DFT results

r2SCAN meta-GGA predicts that orthorhombic BaSi<sub>2</sub> (No. 62) (at p = 8 GPa) has a longest center-to-vertex distance in the Ba coordination polyhedron of 3.498 Å and a dilatation ΔV/V of -15.54 %.
r2SCAN meta-GGA predicts that the Ba-Ca-Pb compound BaCaPb (No. 62) (at p = 2 GPa) has a longest center-to-vertex distance in the Ba coordination polyhedron of 4.558 Å and a dilatation ΔV/V of -6.103 %.
r2SCAN meta-GGA predicts that BaPbSn<sub>2</sub>O<sub>6</sub> (barium lead tin oxide) (No. 38) has a longest center-to-vertex distance in the Ba coordination polyhedron of 3.089 Å.
r2SCAN meta-GGA predicts that Ba3Ge4 (Cmmm) (-1% biaxial strain in the (001) plane) has a longest center-to-vertex distance in the Ba coordination polyhedron of 3.929 Å.
r2SCAN meta-GGA predicts that BaGa2Se4 (Cccm) has a longest center-to-vertex distance in the Ba coordination polyhedron of 3.412 Å.
r2SCAN meta-GGA gives BaAgN (C2/c) (+2.4% uniaxial strain along [010]) a longest center-to-vertex distance in the Ba coordination polyhedron of 2.963 Å and a mean transverse normal strain of -0.806 %.